Compound, Theory, Result
CH3CH2CH adsorbed on Ir(111), rev-vdW-DF2, shortest bond from adsorbate C to surface Ir 2.09 Å; longest C-H bond length within the adsorbate 1.14 Å; longest C-C bond length within the adsorbate 1.53 Å
C2H5 adsorbed on Al/Ir-terminated IrAl(110), rev-vdW-DF2, shortest bond from adsorbate C to surface Ir 2.19 Å; C-H bond length within the adsorbate 1.10 Å; C-C bond length within the adsorbate 1.53 Å